Computed values

According to r²SCAN, Fe2Ni3Pd3 (space group Pmmm, no. 47) has a log moment slope with log volume of 0.36 and a hydrostatic bulk modulus of 195 GPa.
According to r²SCAN, Sc2CuZn3 (space group Pmm2, no. 25) has an elastic constant (C11) of 120 GPa, an elastic constant (C12) of 50.3 GPa, an elastic constant (C13) of 48.1 GPa, an elastic constant (C22) of 194 GPa, an elastic constant (C23) of 62.6 GPa and an elastic constant (C33) of 198 GPa.
At the r²SCAN level, Zr2AlSi (space group P2_1/m, no. 11) shows a shear modulus of 80.0 GPa, a Young's modulus of 199 GPa, a Poisson ratio of 0.24, a density of 5.24 g/cm³, a hydrostatic bulk modulus of 128 GPa and a universal anisotropy index of 0.86.
At the r2SCAN+rVV10 level, Y4SbTeSe2 (space group P2/m, no. 10) shows a unscreened plasma energy of free electrons of 3.71 eV, a least unscreened plasma energy over polarisations of 3.29 eV, a lowest plasmon of 15.82 eV, a sunlight absorbed by an opaque piece of 52 %, a daylight through a 10 nm film of 61 % and a width of hyperbolic range of 0.14 eV.
At the r²SCAN level, Pr2ThS5 (space group Pnma, no. 62) shows a nearest neighbours (Th–S) of 2.74 Å and a nearest neighbours (Pr–S) of 2.91 Å.
At the r²SCAN level, Ca6PtO8 (space group Fm-3m, no. 225) shows a distance to the next valence band of 0.00 eV.
According to r2SCAN+rVV10, NaPb2LaS4 (space group I4/mmm, no. 139) has a mean electron mass of 0.21 m_e.
At the r²SCAN level, ZrTi2Ni4As4 (space group Pm, no. 6) shows an energy of formation of -0.78 eV/atom.
According to r²SCAN, YRhGe (space group P-62m, no. 189) has a states at the Fermi level per eV per atom of its element (Y 4d) of 0.26, a states at the Fermi level per eV per atom of its element (Rh 4d) of 0.36, a states at the Fermi level per eV per atom of its element (Ge 4s) of 0.016 and a states at the Fermi level per eV per atom of its element (Ge 4p) of 0.23.
According to r²SCAN, SrPdAu11 (space group C2/m) has a shear modulus of 23.5 GPa, a Young's modulus of 66.4 GPa, a Poisson ratio of 0.41, a density of 15.7 g/cm³, a hydrostatic bulk modulus of 122 GPa and a universal anisotropy index of 1.0.
At the r²SCAN level, Pd4As (space group P-42_1c, no. 114) shows a mean Bader charge (Pd) of -0.06 e and a mean Bader charge (As) of 0.23 e.
At the r²SCAN level, HfZr2Ga9 (space group P4/mmm, no. 123) shows a plasma frequency of 7.26 eV, a rms Fermi velocity of 9.78 ×10⁵ m/s, a resistivity times mean free path of 9.74 ×10⁻¹⁶ Ω m², a lowest plasma frequency of 7.25 eV, a highest plasma frequency of 7.30 eV and a resistivity times mean free path along best axis of 9.70 ×10⁻¹⁶ Ω m².
At the r²SCAN level, LiGdS2 (space group I4_1/amd, no. 141) shows a mean electron mass of 0.74 m_e.
At the r2SCAN+rVV10 level, NbOI2Cl (space group C2, no. 5) shows an electrons per atom (filled shells, Nb 4d) of 3.1, a band centre from the valence band top (filled shells, Nb 4d) of -3.58 eV, an electrons per atom (filled shells, O 2p) of 4.7, a band centre from the valence band top (filled shells, O 2p) of -3.87 eV, an electrons per atom (filled shells, I 5p) of 5.1 and a band centre from the valence band top (filled shells, I 5p) of -1.57 eV.
According to r2SCAN+U, K3CaPu2O9 (space group Cm, no. 8) has a nearest neighbours (Pu–O) of 1.93 Å, a nearest neighbours (Ca–O) of 2.28 Å and a nearest neighbours (K–O) of 2.91 Å.
According to r²SCAN, C15 NbCo2 has a log moment slope with log volume of 1.22 and a hydrostatic bulk modulus of 211 GPa.
At the HSE06 level, NaYVO4F (space group C2/m, no. 12) shows a theoretical band gap of 5.17 eV.
At the r²SCAN level, HfTcPtAl (space group F-43m) shows an energy above hull of 21 meV/atom, a cohesive energy of 6.35 eV/atom, a density of 13.14 g/cm³ and a formation energy with spin-orbit coupling of -0.883 eV/atom.
According to r²SCAN, Sr2CdPtO6 (space group P21/c) has a resistivity times mean free path along worst axis of 66.6 ×10⁻¹⁶ Ω m² and a spin polarisation of current of -100 %.
According to r2SCAN+U+rVV10, C6H12K2MnN8O16 (space group P-1, no. 2) has a nearest neighbours (K–O) of 2.69 Å.
According to r2SCAN+rVV10, KInZrBr6 (space group P-31c, no. 163) has an energy of formation of -1.48 eV/atom.
According to r2SCAN shifted to the HSE06 gap, Rb3Ca2NpO6 (space group C2/m, no. 12) has a refractive index at 589 nm (nearly perpendicular to the ab plane) of 1.80, a refractive index at 589 nm (at 6° from a) of 1.84 and a refractive index at 589 nm (along b) of 1.86.
At the r²SCAN level, Zr2CrCoIr2Al2 (space group P-4m2) shows a sizes of spin moments (with spin-orbit coupling, Cr) of 3.08 μB, a sizes of spin moments (with spin-orbit coupling, Co) of 1.63 μB and a net spin moment (with spin-orbit coupling) of 1.38 μB per formula unit.
According to r²SCAN, FrAmF6 (space group R-3, no. 148) has a mean electron mass of 39.00 m_e.
According to r2SCAN+U, NiP2TeO8 (space group P-1) has a Curie Weiss temperature of -1.2 K.
According to r²SCAN, Ca2TiNbN4 (space group P2/m) has a field gradient Vzz (Ti) of 0.70 ×10²¹ V/m², a field gradient's asymmetry (Ti) of 0.83, a quadrupole coupling size (Ti) of 4.18 MHz, a highest NQR line (Ti) of 0.830 MHz, a field gradient Vzz (Nb) of 1.90 ×10²¹ V/m² and a field gradient's asymmetry (Nb) of 0.70.
At the r²SCAN level, Zr2Ru3Al (space group P4/mmm, no. 123) shows a quadrupole coupling size (Al) of 4.21 MHz and a highest NQR line (Al) of 1.26 MHz.
At the r2SCAN+rVV10 level, K2Y2UTe6 (space group C2/m, no. 12) shows a mean Bader charge (K) of 0.80 e, a mean Bader charge (Y) of 1.87 e, a mean Bader charge (U) of 1.81 e and a mean Bader charge (Te) of -1.19 e.
At the r2SCAN+rVV10 level, KGdSe2 (space group R-3m) shows a volume of 29.1 Å³/atom.
According to r²SCAN, NbPt9Zn2 (space group P4/mmm) has a field gradient Vzz (Nb) of -0.25 ×10²¹ V/m², a field gradient's asymmetry (Nb) of 0.00, a quadrupole coupling size (Nb) of 1.96 MHz, a highest NQR line (Nb) of 0.327 MHz, a field gradient Vzz (Zn) of 0.39 ×10²¹ V/m² and a field gradient's asymmetry (Zn) of 0.00.
At the r²SCAN level, Zr5GaSb2 (space group I4/mcm, no. 140) shows a mean Bader charge (Zr) of 1.00 e, a mean Bader charge (Ga) of -1.51 e and a mean Bader charge (Sb) of -1.73 e.
At the r2SCAN+rVV10 level, Y6Sb3As2Se (space group C2/m) (remark: metallic, and in good metals electrons carry most of the heat) shows a bulk over shear modulus of 1.52, a longitudinal sound speed of 4.90 km/s, a transverse sound speed of 2.90 km/s, a mean sound speed of 3.21 km/s, a Debye temperature of 320 K and a minimum lattice thermal conductivity of 0.66 W/(m K).